Simulation summary

Within DFT (r2SCAN), monoclinic NaHTe [P2_1/m] (remark: doubtful: two programs disagree under PBEsol) is found to have a lowest zone-centre optic mode frequency (negative when imaginary) of 30.00 cm-1. Within r²SCAN+D3(BJ)-ATM, Mo3B4 [Immm] is found to have a formation energy of -0.45 eV/atom.